Simulation summary

GGA-PBE gives Pd3Cu (Fm-3m) a ΔH$_f$ of 0.01 eV per atom. GGA-PBE predicts that SnSe$_2$ (Fd$\bar{3}$m) has a ΔH$_f$ of -0.33 eV per atom. When SnSe2 (P-3m1) is measured, the formation enthalpy is -124.7 kJ/mol, or -0.4308 eV/atom (298 K). r2SCAN+D4 predicts that WTe$_2$O$_7$ (Pmn2$_1$) has a ΔH$_f$ of -1.53 eV per atom. r²SCAN predicts that Lu$_2$SrO$_4$ (Cmcm) has a ΔH$_f$ of -3.59 eV per atom.